First-principles data

We ran LAK on r²SCAN geometries on an O atom (bonded to 2 Ga and 1 Zn; 2.94 Å from the defect) at an O vacancy (charge 0; the missing O was bonded to 2 Ga and 1 Zn; nearest metals Ga at 1.6 Å, Zn at 1.6 Å, Ga at 1.7 Å, Zn at 3.1 Å and In at 3.3 Å) in InGaZnO₄ (amorphous) (remark: such values missed their lab check; a learned potential made the glass) and found that its quadrupole coupling C_Q of ¹⁷O is 4.98 MHz.